Calculations on a nitrogen atom occupying an oxygen lattice site in monoclinic HfO₂ (charge +2, spin 1/2, on the O site with 3 Hf at a mean 2.08 Å, about C1 symmetry, nucleus: Hf with 7 O at 2.05 to 2.27 Å, 3.1 Å from the atom with the most spin) with HSE06 (remark: the isotropic part lacks core polarization) yield a principal ¹⁷⁷Hf hyperfine value (smallest in size) of 15.3 MHz, a principal ¹⁷⁷Hf hyperfine value (middle in size) of 15.3 MHz and a principal ¹⁷⁷Hf hyperfine value (largest in size) of 20.0 MHz.